Simulation summary

crystal	case	method	remark	closest tin–selenium distance, charge state 0 [Å]	off-centre displacement of the Sn atom at charge 0 [Å]
2H-WSe2	Sn-on-W substitution	r²SCAN+rVV10	this charge state isn't settled	2.64	0.06